We ran HSE06 on the P_{O} defect in alpha-quartz silica (spin-polarized, total moment 1 μB at charge state +2 and 2 μB at charge state +1, not the lowest-energy structure but a metastable one at charge state +1) (remark: it has rearranged away from the named sites) and found that its double donor level (2+/+) above E_v is 2.29 eV and its double donor level (2+/+) below E_c is 5.54 eV.
When a C atom (in C3H8N; bonded to 2 H, N and C) of the adsorbed product of the step Hf(NEtMe)4 → Hf(NEtMe)3* + NEtMe* on bare β-Si3N4(0001) (coverage 0.67 per nm²) is calculated with HSE06 ΔSCF on r2SCAN+rVV10 geometries (remark: its lab check passed, but had no case like this; the surface is metastable, as it has a lower form; the product may have lower forms), the C 1s binding energy (referenced to the vacuum level of the adsorbate-free surface, calibrated to one measured line) is 290.87 eV.
We ran HSE06 on the K_{C} defect in 4H-silicon carbide (2b site, 4 Si neighbours, mean distance 1.88 Å, μ_i = μ_i(elemental phase)) (remark: a lower state may be missing; not checked against measurements) and found that its energy of defect formation with the Fermi level at the gap centre is 12.04 eV, its most stable charge state with the Fermi level at midgap is 1 e, its defect formation energy ΔH_D,q (q = +4, E_F = E_V) is 6.86 eV, its defect formation energy ΔH_D,q (q = +3, E_F = E_V) is 7.88 eV, its defect formation energy ΔH_D,q (q = +2, E_F = E_V) is 9.03 eV and its defect formation energy ΔH_D,q (q = +1, E_F = E_V) is 10.47 eV.
When tetraisopropoxohafnium adsorbed on bare Cu(111) (1.48 nm² cell) is calculated with transition-state theory on rev-vdW-DF2//r2SCAN+rVV10 (remark: this method missed its lab check on desorption), the Arrhenius activation energy of molecular desorption at 250 °C is 1.36 eV, the log10 of the molecular desorption rate constant in s⁻¹ at 150 °C is 3.6, the log10 of the molecular desorption rate constant in s⁻¹ at 250 °C is 6.7, the log10 of the molecular desorption rate constant in s⁻¹ at 350 °C is 8.8 and the log10 of the molecular desorption rate constant in s⁻¹ at 450 °C is 10.2.
When the reaction Ru(PhEt)* + O* → Ru(cyclo[C(CH2CH2)CHCHCHCHCH])* + OH* on Ru(10-15) (PhEt: ethylbenzene) is calculated with harmonic transition-state theory on r2SCAN+rVV10//rev-vdW-DF2 (remark: the same calculation in rev-vdW-DF2 missed its lab check on barriers), the log10 of the forward rate constant in s⁻¹ at 200 °C, per site at unit coverages is -7.0, the log10 of the forward rate constant in s⁻¹ at 300 °C, per site at unit coverages is -3.6, the log10 of the forward rate constant in s⁻¹ at 400 °C, per site at unit coverages is -1.2 and the log₁₀(k_−1/s⁻¹), reverse step, per site with θ = 1 for each reacting adsorbate, T = 300 °C is -2.9.
We ran a collision-limit estimate on ωB97M(2)//PBE0-D3(BJ) on the gas-phase reaction Ir(nacnac)3 → Ir(nacnac)2 + nacnac (nacnac: N,N'-dimethyl-2,4-pentanediiminato) (remark: not checked against measurements) and found that its log₁₀ of the upper-bound high-pressure-limit rate coefficient in s⁻¹ at 200 °C is -18.6, its log₁₀ of the upper-bound high-pressure-limit rate coefficient in s⁻¹ at 300 °C is -11.3 and its log₁₀ of the upper-bound high-pressure-limit rate coefficient in s⁻¹ at 400 °C is -6.1.
When an In atom (bonded to 6 O at 2.15 to 2.27 Å) in amorphous InGaZnO4 (cooled at 270 K/ps) (defect-free, quenched sample 4) is calculated with HSE06 on r2SCAN geometries (remark: such values missed their lab check, which had only other elements; a learned potential made the glass), the quadrupole coupling constant C_Q of ¹¹⁵In is 163 MHz.
When the reaction CuCl* + Al* → AlCl* + Cu* on Al-terminated θ-CuAl2(001) is calculated with harmonic transition-state theory on optB88-vdW//rev-vdW-DF2 (remark: the same calculation in rev-vdW-DF2 missed its lab check on barriers; the saddle is only one stage's, and another may be higher; DFT didn't follow the whole path), the log10 of the forward rate constant in s⁻¹ at 200 °C, per site at unit coverages is 6.9, the log10 of the forward rate constant in s⁻¹ at 300 °C, per site at unit coverages is 7.9 and the log10 of the forward rate constant in s⁻¹ at 400 °C, per site at unit coverages is 8.7.
We ran a collision-limit estimate on CCSD(T)//PBE0-D3(BJ) on the gas-phase reaction Nb(NtBu)H3 → Nb(NtBu)H2 + H (remark: not checked against measurements) and found that its log₁₀ of the upper-bound high-pressure-limit rate coefficient in s⁻¹ at 200 °C is -16.2, its log₁₀ of the upper-bound high-pressure-limit rate coefficient in s⁻¹ at 300 °C is -10.4 and its log₁₀ of the upper-bound high-pressure-limit rate coefficient in s⁻¹ at 400 °C is -6.3.
When the reaction O-H* + MoO2Cl2 → O-MoOCl2(OH)* on amorphous WO3 with 4.1 × 10¹⁴ OH/cm² (model of W native oxide) (supercell area of 1.46 nm²) is calculated with r2SCAN+rVV10 (remark: not checked against measurements; one patch of a glass that a learned potential made), the reaction energy from the separated reactants to the adsorbed products is -0.85 eV.
We ran rev-vdW-DF2 on Ti(CH3NCH2)(N(CH3)2) adsorbed on Si-terminated C54-TiSi2(111) and found that its largest C-N bond length inside the adsorbate is 1.48 Å.
We ran r2SCAN+rVV10 on SiMe3Cl adsorbed on bare α-Al2O3(0001) (coverage 0.73 per nm², intact) (remark: not checked against measurements; at best metastable, as a reacted form is lower in r2SCAN+rVV10) and found that its adsorption energy, negative when adsorption is favourable is -1.13 eV.